DFT results

r2SCAN+rVV10 run on 1T-HfS₂ (P3̄m1), Coᵢ center (remark: a lower state may be missing) finished: unpaired electrons (charge +2) = 3, unpaired electrons (charge +1) = 2, unpaired electrons (charge -1) = 0.0, local moment on the Co atom (charge +2, in its PAW sphere) = 2.49 μB, local moment on the Co atom (charge +1, in its PAW sphere) = 1.89 μB
r2SCAN run on HfZrO4 (P21), interstitial Au, an ordered alloy (remark: the spin is unsure; a lower state may be missing) finished: unpaired electrons (charge +4) = 1, unpaired electrons (charge +3) = 0.0, unpaired electrons (charge +1) = 0.0, unpaired electrons (charge -1) = 0.0, local moment on the Au atom (charge +4, in its PAW sphere) = 0.26 μB
r2SCAN run on orthorhombic Si₂CN₄ (Aea2), Zn_Si center finished: unpaired electrons (charge -1) = 1, unpaired electrons (charge -2) = 0.0
r2SCAN run on sphalerite (ZnS), Mnᵢ center (remark: a lower state may be missing) finished: unpaired electrons (charge +2) = 5, unpaired electrons (charge +1) = 4, unpaired electrons (charge 0) = 3, local moment on the Mn atom (charge +2, in its PAW sphere) = 4.18 μB, local moment on the Mn atom (charge +1, in its PAW sphere) = 3.70 μB, local moment on the Mn atom (charge 0, in its PAW sphere) = 3.01 μB
r2SCAN run on MgZn7Se8 (F-43m), W on Zn's site, an ordered alloy, on the 4b site with 4 Se neighbours at a mean 2.47 Å (remark: the spin is unsure) finished: unpaired electrons (charge +2) = 2, unpaired electrons (charge 0) = 0.0, local moment on the W atom (charge +2, in its PAW sphere) = 1.61 μB
r2SCAN run on zircon-type HfSiO₄, Ta_Si center (remark: the spin is unsure) finished: unpaired electrons (charge +1) = 0.0, unpaired electrons (charge 0) = 1, unpaired electrons (charge -2) = 1, unpaired electrons (charge -4) = 1, unpaired electrons (charge -5) = 0.0, local moment on the Ta atom (charge 0, in its PAW sphere) = 0.60 μB
r2SCAN run on monoclinic ZrO₂, Taᵢ center (remark: the spin is unsure; a lower state may be missing) finished: unpaired electrons (charge 0) = 1
r2SCAN+rVV10 run on cubic Mg₃CdTe₄ (P4̄3m), Fᵢ center, ordered alloy (remark: a lower state may be missing) finished: unpaired electrons (charge +1) = 0.0, unpaired electrons (charge 0) = 1, unpaired electrons (charge -1) = 0.0